Computed values

1. monoclinic AlAu3Pd (C2/m, No. 12), neutral palladium on the gold site (PdAu) (next to 1 Al, 7 Au and 4 Pd), supercell of 30 atoms: DFT-r2SCAN D(E) averaged from about 0.4 eV below to about 0.4 eV above EF 0.300 states/eV per atom
2. tetragonal AlPd9Ti2 (P4/mmm, No. 123), substitutional gallium on the aluminum site (GaAl), substituted fraction x = 1/4: BEEF-vdW substitutional energy 0.50 eV
3. hexagonal Sb2Te (P-3m1), I substituting for Te (6-fold site), 1 in 12: rVV10 (remark: doubtful) substitutional energy -0.20 eV
4. orthorhombic GaCu3TiTa (Amm2, No. 38): PBEsol+DMFT maximum long-time d-shell magnetic moment in the paramagnetic phase 0.357 μ_B, maximum instantaneous local moment of a d shell 1.668 μ_B, quasiparticle mass enhancement 1/Z 1.140
5. stannite CFTS(100) slab, t_film = 5.4 Å: HSE03 (remark: not the ground state) magnetization M 0.50 μB/atom
6. wolframite-type scandium niobate(110) slab, t_film = 11.0 Å: DFT-HSE06 γ_surf 1.44 J/m²
7. monoclinic AlAg(001) slab (P2_1/m, No. 11), t_film = 13.3 Å: DFT-HSE06 work function 4.47 eV
8. Mg2Si (Fm-3m), Ge substituting for Mg, 1 in 16: DFT-r2SCAN calculated gap between the highest occupied and lowest unoccupied levels 0.000 eV
9. tetragonal Sr4Ba3 (I4/mmm, No. 139), substitutional lanthanum on the strontium site (LaSr) (next to 6 Ba and 8 Sr), substituted fraction x = 1/20: vdW-DF3-opt2 D(E) averaged from about 0.4 eV below to about 0.4 eV above EF 1.505 states/eV per atom
10. tetragonal Ca4GeS5(100) slab (I4, No. 79), t_film = 8.9 Å: DFT-PBEsol CBM depth below vacuum 2.19 eV
11. monoclinic MoTiSe4 (Cm, No. 8), two-dimensional crystal, N = 4 layers: r2SCAN+D3(BJ) work function 5.83 eV
12. cubic Mn3Ge(311) slab (Pm-3m, No. 221), t_film = 5.4 Å: DFT-PBEsol (remark: doubtful) mean nearest-neighbor separation 2.462 angstrom, slab thickness d between the centres of the outermost atoms 4.317 angstrom, minimum nearest-neighbour distance 2.421 angstrom
13. monoclinic Al2Zn2Mg7 (C2/m, No. 12): DFT-PBEsol mean atomic volume 19.6 Å3/atom
14. trigonal Ga2In4AsSb5 (P3m1, No. 156), substitutional lead on the indium site (PbIn) (site 2 of 4), substituted fraction x = 1/12: r2SCAN+rVV10 (remark: doubtful) substitutional energy 0.97 eV
15. orthorhombic CdSr2O3 (Imm2, No. 44): B1WC calculated largest gap near EF 2.708 eV, calculated gap between the highest occupied and lowest unoccupied levels 2.708 eV
16. CdBr2 (R-3m), sheet, 1 layer: optB86b-vdW IP 7.36 eV
17. hexagonal OsScGe (P-62m, No. 189), neutral hydrogen at an interstitial site (H_i), supercell of 27 atoms: DFT-r2SCAN largest displacement magnitude among host-lattice atoms 0.079 angstrom
18. rhombohedral Al3Cu4(11-20) slab (R3m, No. 160), t_film = 5.4 Å: DFT-HSE06 work function 4.20 eV
19. LaRuNAs (P4/nmm), neutral N vacancy, 32-atom cell: DFT-HSE06 D(E) averaged from about 0.4 eV below to about 0.4 eV above EF 0.314 states/eV per atom
20. orthorhombic NiV2O6 (nickel metavanadate) (Amm2, No. 38), (010) surface plane, t_film = 10.7 Å: DFT-HSE06 largest single-site spin moment (m_max) 1.724 μ_B
21. tetragonal CdSnP2 (cadmium tin phosphide) (P-4m2, No. 115): DFT-HSE06 calculated energy gap 0.74 eV; vs expt.: CdSnP2 (chalcopyrite, I-42d): band gap = 1.15 eV
22. AuIn2SnBi (P3m1), (11-20) surface, 9.0 Å film: r2SCAN+SOC work function 4.14 eV
23. triclinic Ga5InP3Sb3 (P1, No. 1): SCAN calculated gap between the highest occupied and lowest unoccupied levels 0.079 eV
24. monoclinic TiScLa2O6(010) slab (P2_1/c, No. 14), t_film = 5.7 Å: DFT-HSE06 CBM depth below vacuum 1.74 eV
25. hexagonal GaTa4C3 (P6_3/mmc, No. 194), substitutional silicon on the gallium site (SiGa), doped with 25% silicon: DFT-r2SCAN a-axis lattice constant 3.146 angstrom, length of lattice vector c 23.54 angstrom, ⟨d⟩ from the doped site to its 12 NNs 2.898 angstrom, relative change in volume per atom -0.550 %
26. monoclinic Nb2PtTe6 (C2/m, No. 12): BEEF-vdW (remark: doubtful: it includes the strain energy of another functional's geometry) formation energy per atom -0.37 eV atom⁻¹
27. Zr4GaC3 (P63/mmc), neutral C vacancy (site 1 of 2), 48-atom cell, from the pure elements: SevenNet-0 (machine-learned potential) defect formation enthalpy ΔHf 1.52 eV
28. rhombohedral GaCuPd2Sc4 (R-3m, No. 166), neutral copper on the gallium site (CuGa), supercell of 32 atoms: DFT (LDA) D(E) averaged from about 0.4 eV below to about 0.4 eV above EF 0.751 states/eV per atom
29. Hf2FeIr (P4/mmm): r2SCAN+rVV10 D(E) averaged from about 0.4 eV below to about 0.4 eV above EF 0.567 states/eV per atom, spin polarisation near the Fermi level 14.46 %, largest single-site spin moment (m_max) 1.619 μ_B
30. monoclinic AuTlI6(100) slab (C2/m, No. 12), t_film = 21.6 Å: DFT-r2SCAN CBM depth below vacuum 5.03 eV
31. monoclinic Rh2MnTeO8 (P2/m, No. 10), neutral vacant oxygen site (VO) (next to 1 Mn, 1 Rh and 1 Te), supercell of 24 atoms: PBEsol+DMFT maximum long-time d-shell magnetic moment in the paramagnetic phase 3.765 μ_B, maximum instantaneous local moment of a d shell 3.875 μ_B
32. triclinic NbSi7N8O4 (P1, No. 1), closely spaced impurity pair: BEEF-vdW calculated largest gap near EF 2.058 eV, calculated gap between the highest occupied and lowest unoccupied levels 0.962 eV